HSE06-D3(BJ)//r2SCAN+rVV10 gives the reaction SiCl3* + H* → SiCl2* + HCl(g) (elimination from an adsorbed fragment; the group's Cl leaves with the other site's H, and its Si atom bonds to that site) at the two atoms of one dimer (Si-SiCl3 and Si-H) on otherwise H-covered Si(001)-2×1 (2.36 nm² cell) (remark: not checked against measurements) a ΔE‡ of 2.97 eV and an energy barrier of the reverse surface reaction, from adsorbed products of 0.87 eV. r2SCAN ΔSCF predicts that a Ga atom (neighbours O at 1.82, 1.83 and 1.86 Å; H at 1.62 Å; nearest metal Ga at 3.06 Å; 1.62 Å from the defect) at an O vacancy holding two H (charge +2; as one H on metal and a hydroxyl; the missing O was bonded to 2 In and 1 Ga; nearest metals Ga at 1.8 Å, In at 2.3 Å, In at 2.4 Å, Ga at 3.2 Å and In at 3.4 Å) in amorphous InGaZnO4 with a low mass density of 5.24 g cm⁻³ (remark: not checked against measurements; a learned potential made the glass; without the cell's charged background, about 0.2 eV higher per unit of positive charge) has an EB(Ga 2p) − ⟨EB(Ga 2p, defect-free film)⟩ of 0.44 eV. r2SCAN+rVV10 gives Ir_6 on clean α-Al2O3(0001) (unreacted with the surface) (remark: this method missed its lab check; the flat form isn't level) an energy of the heaped or upright form less the flat-lying form of -0.12 eV. r2SCAN+rVV10 predicts that Al0.67Sc0.33N:La (8.33 cat%), layered hexagonal structure with the layers fixed flat (film constrained in plane to the (0001) net of the wurtzite phase, equibiaxial strain -1%, alloy modeled by one Al28Sc16La4N48 SQS) has a volume per cation site of 22.23 Å^3, a c/a axial ratio of 1.434 and a half the trace of the in-plane stress tensor (tensile positive) of -25.4 GPa. DFT (r2SCAN) gives W substituting for Al at the Σ3 (111)[1-10] symmetric tilt grain boundary in CsCl-type RhAl (one solute atom per 0.61 nm²) (remark: not checked against measurements) a min E_seg vs. substitutional solute in bulk RhAl (E_seg < 0: segregation favored) of -0.53 eV. rev-vdW-DF2//r2SCAN+rVV10 gives the reaction Mg(HCOO)2* → Mg vacancy + Mg(HCOO)2(g) at a top Mg atom (originally bonded to 5 Cl) on MgCl2(10-14) surface (in-plane supercell area: 1.56 nm2) (remark: not checked against measurements) a desorption energy of the etching product of 2.90 eV. binary-encounter-Bethe (BEB) theory on Hartree-Fock orbitals with an ωB97M-V threshold gives gaseous RuClBr2 (name: dibromochlororuthenium) (remark: not checked against measurements; Hartree-Fock's electronic state may differ from DFT's) a kiz (Maxwellian, Te = 2 eV) of 3.2e-16 m³/s, a kiz (Maxwellian, Te = 3 eV) of 2.9e-15 m³/s, a kiz (Maxwellian, Te = 5 eV) of 2e-14 m³/s and a kiz (Maxwellian, Te = 10 eV) of 1.1e-13 m³/s. PBEsol ΔSCF on r2SCAN+rVV10 geometries gives a Cl atom (in CH3AlCl; bonded to Al) of reacted AlMe2Cl (split into CH3AlCl (on Ge) and CH3 (on Ge)) on p(2×2) asymmetric-dimer reconstruction of clean Ge(100) (0.78 nm⁻² coverage) (remark: its lab check passed, but had no case like this; other products may be lower) a binding energy Eb of the chlorine 2p3/2 level with respect to the vacuum level of the surface without adsorbates (calibrated to one measured line) of 203.25 eV.